First-principles data

When WSe₂, 6 layers, stacked AbA BcB AbA CaC AbA BcB (sites labeled bottom to top, uppercase for anions and lowercase for cations) is calculated with rev-vdW-DF2 with spin-orbit coupling (remark: not checked against measurements), the contribution of layer 6 from the bottom to the valence band maximum is 2 %, the E_CBM at wave vector 0.56 × ΓK w.r.t. the vacuum above the top surface is -4.198 eV, the fraction of the CBM state localized on layer 1 from the bottom is 3 %, the fraction of the CBM state localized on layer 2 from the bottom is 8 %, the fraction of the CBM state localized on layer 3 from the bottom is 24 % and the fraction of the CBM state localized on layer 4 from the bottom is 39 %.